crystal; case; method; remark; E_rel (refs. bulk P42/mnm rutile and free H2O, 0 K) [meV per cation]; total energy of the uncleaved crystal relative to that of bulk rutile (space group P42/mnm) [meV per cation]
a free-standing (100) film of 6 cation layers cut from α-PbO2-type (Pbcn) GeO2; indexed on a 4.3 × 5.3 × 4.8 Å cell, with 3 H2O taken up on each face per 25 Å² cell; r2SCAN on r2SCAN+rVV10 geometries; not checked against measurements; -70.3; 108.8